We ran rev-vdW-DF2 on the (010) GeSi₂N₄ surface (space group P2₁/m) (film thickness 5.9 Å) (remark: doubtful: it includes the strain energy of another functional's geometry) and found that its surface energy is 2.61 J/m².
When the (11-20) surface of RbAsF6 (space group R-3) (3.9 Å film) is calculated with PET-MAD-S 1.6+D3(BJ) (machine-learned potential), the surface energy is 0.21 J/m².
We ran LDA on the (110) PtPdNi₂ surface (space group Pmmm) (film thickness 6.5 Å) (remark: doubtful: it includes the strain energy of another functional's geometry) and found that its surface energy is 2.18 J/m².
When the (11-20) surface of Ag (space group R-3m) (8.6 Å film) is calculated with LDA (VWN) (remark: doubtful: it includes the strain energy of another functional's geometry), the surface energy is 1.38 J/m². As measured, Ag (Fm-3m) has a mean surface energy of 1.13 J/m² (solid-vapor interface).